First-principles data

Task: estimate the TM result for a two-dimensional crystal of monoclinic zirconium tantalum sulfide Zr₂TaS₆ [C2/m, #12] (2 monolayers).
Answer: electronic density of states near the Fermi level (within about 0.2 eV) 0.350 states/eV per atom

Q: What does DFT-PBEsol give for a Ca_Sr center in tetragonal Sr-Cu-Sn compound SrCu₄Sn₂ [I4/mcm, #140] (substitution level 1/4)?
A: The unit-cell parameter a is 8.037 angstrom, the c is 7.762 angstrom, the average of the 18 shortest interatomic distances from the doping site is 3.433 angstrom and the ΔV_atom/V_atom is -0.818 %.

Task: estimate the HSE06+D3(BJ) result for a Hg_Ga center (site 3 of 6) in trigonal Ga₆TeSe₂S₃ [P3m1, #156] (substitution level 1/18) (remark: doubtful: the run may have ended in a false, metastable or unconverged electronic or spin state).
Answer: computed maximum bandgap in the neighbourhood of the Fermi energy 0.914 eV

Task: estimate the DFT-PBEsol result for the (11-20) surface of CaTaN2 [R-3m] (9.4 Å film).
Answer: electron work function 2.45 eV

Q: What does DFT-HSE06 give for a V_Al× center in rhombohedral Fe-Al compound Fe₅Al₂ [R3̄m, #166] (28-site supercell, μ_Fe at the Fe-rich limit) (remark: doubtful: it includes the strain energy of another functional's geometry)?
A: The defect formation enthalpy ΔH_f is 1.49 eV.

Q: What does HSE06+D3 give for monoclinic TiHf₂S₄Se₂ [C2/m, #12]?
A: The unit-cell parameter a is 18.64 angstrom, the unit cell dimension b is 3.589 angstrom, the c is 6.095 angstrom, the density is 5.630 g/cm^3, the mean nearest-neighbor separation is 2.500 angstrom and the β (conventional cell) is 91.34 deg.

Q: What does DFT-PBEsol give for the (001) surface of orthorhombic lanthanum gold sulfide LaAuS₂ [Pmma, #51] (17.3 Å thick film)?
A: The computed band gap is 0.25 eV.

Q: What does DD-RSH-CAM give for zinc aluminate spinel?
A: The computed maximum bandgap in the neighbourhood of the Fermi energy is 8.121 eV and the computed gap between the highest occupied and lowest unoccupied levels is 8.121 eV.

Q: What does OFR2 give for AgAlSnSe4 [Imma]?
A: The median of the optical transition energies is 3.721 eV.

Task: estimate the optB88-vdW result for the (112̄0) surface of trigonal TiHf₂SiC₄ [P3m1, #156] (8.5 Å thick film) (remark: doubtful: it includes the strain energy of another functional's geometry).
Answer: surface energy 1.87 J/m²

Q: What does DFT-HSE06 give for the (101) surface of Nb2Co [I4/mcm] (9.6 Å film)?
A: The electron work function is 4.02 eV.

Q: What does WC give for L12 TiPt3 [Pm-3m]?
A: The electronic density of states near the Fermi level (within about 0.4 eV) is 0.769 states/eV per atom.

Q: What does r2SCAN+D3(BJ)-ATM+SOC give for the (001) surface of tetragonal scandium hafnium nitride ScHf₄N₄ [I4/m, #87] (9.0 Å thick film)?
A: The electronic density of states near the Fermi level (within about 0.2 eV) is 0.405 states/eV per atom.

Q: What does HSEsol give for the (112̄0) surface of trigonal Co-Pt-Ni compound Co₃PtNi₂ [P3m1, #156] (7.7 Å thick film) (remark: doubtful: the run may have ended in a false, metastable or unconverged electronic or spin state)?
A: The electronic density of states near the Fermi level (within about 0.2 eV) is 0.223 states/eV per atom and the spin polarization near the Fermi level is 12.25 %.

Q: What does r2SCAN0 give for tetragonal HfCa₆Se₆S₂ [I4/mmm, #139]?
A: The computed band gap is 3.81 eV.

Task: estimate the DFT-PBEsol result for tetragonal Ta-Mo compound TaMo₈ [I4/mmm, #139].
Answer: frequency of the lowest Γ-point optical mode (negative values denote imaginary frequencies) 127.0 cm^-1

Q: What does DFT-PBEsol give for a V_Tl× center in monoclinic sodium lanthanum thallium telluride NaLa₂TlTe₄ [P2/m, #10] (32-atom simulation cell, with respect to the elemental phases)?
A: The defect formation enthalpy ΔH_f is 1.44 eV.

Q: What does DFT-r2SCAN give for the (100) surface of WNiAl [Cmmm] (8.1 Å film)?
A: The electronic density of states near the Fermi level (within about 0.2 eV) is 0.848 states/eV per atom.

Task: estimate the MACE-MPA-0 (machine-learned potential) result for a V_Cu× center in monoclinic Sr-Au-Cu compound Sr₃Au₄Cu₂ [C2/m, #12] (27-atom simulation cell, with respect to the elemental phases).
Answer: defect formation enthalpy ΔH_f 0.16 eV

Q: What does DFT-PBEsol give for a Zr_Hf center (15-fold site) in hexagonal hafnium germanide Hf₅Ge₃ [P6₃/mcm, #193] (substitution level 1/20)?
A: The electronic density of states near the Fermi level (within about 0.4 eV) is 0.499 states/eV per atom.

Q: What does r2SCAN+rVV10 give for a neutral Mn vacancy in MnCoP6 [C2/m] (32-atom cell, from the pure elements)?
A: The defect formation enthalpy ΔH_f is 3.87 eV.

Q: What does PBEsol+SOC give for the (112̄0) surface of LiNbO3-type ULiO₃ (8.1 Å thick film) (remark: doubtful)?
A: The surface energy is 1.05 J/m².

Q: What does DFT-PBEsol give for orthorhombic yttrium platinum selenide Y₇Pt₂Se₂ [Imm2, #44]?
A: The formation energy is -1.17 eV atom⁻¹.

Task: estimate the PET-OMAD-S (machine-learned potential) result for the (001) surface of Mg2Si [Pnma] (12.0 Å film).
Answer: surface energy 0.86 J/m²